rhombohedral Sr3Rh2Zn in R-3c | DFT-r2SCAN | volume per atom 27.7 Å³/atom
La2Y2Rh3 in I213 | DFT-r2SCAN | volume per atom 24.3 Å³/atom
orthorhombic Cs3Rh2O4 in Cmcm | DFT-r2SCAN | volume per atom 21.4 Å³/atom
orthorhombic AuSn2Bi in Cmcm | r²SCAN+rVV10 | volume per atom 27.5 Å³/atom
monoclinic K3Pr2SmSe6 in C2/m | r²SCAN+rVV10 | volume per atom 30.5 Å³/atom
rhombohedral BiSbSeBr in R-3m | r²SCAN+rVV10 | volume per atom 32.5 Å³/atom
hexagonal Rh3ZnB in P63/mmc | DFT-r2SCAN | volume per atom 12.8 Å³/atom
orthorhombic LaBiGeO5 in Pbca | DFT-r2SCAN | volume per atom 15.5 Å³/atom
orthorhombic Pd3GeBi2 in Cmc21 | DFT-r2SCAN | volume per atom 20.3 Å³/atom
hexagonal Co2SbTe in P-6m2 | DFT-r2SCAN | volume per atom 18.3 Å³/atom
orthorhombic Sr2PaS4 in Pbam | r²SCAN+rVV10 | volume per atom 26.9 Å³/atom
Cr3SeI6Br in P3m1 | r²SCAN+U+rVV10 | volume per atom 30.6 Å³/atom
K3Ga2Sb2 in Immm | r²SCAN+rVV10 | volume per atom 33.6 Å³/atom
Sr2Au3InGe4 in P-4m2 | DFT-r2SCAN | volume per atom 22.1 Å³/atom
monoclinic ordered Mg0.5Cd0.5Se in Cm | r²SCAN+rVV10 | volume per atom 27.2 Å³/atom
orthorhombic Ta3Al5 in Cmmm | DFT-r2SCAN | volume per atom 16.2 Å³/atom